First-principles data

Task: estimate the r²SCAN+rVV10 result for a Zn atom (bonded to 2 C, and to O of the surface) of intact adsorbed ZnEt2 on hydroxylated MgO(111) (13.1 bridging OH/nm²) (coverage 1.09 per nm²).
Answer: smallest bonded Zn–C distance 1.99 Å, length of the longest zinc–carbon bond 2.00 Å, Zn(adsorbate)-O(surface) bond distance 2.13 Å and height along the surface normal, measured from the adsorbate-free slab's topmost heavy atom 2.1 Å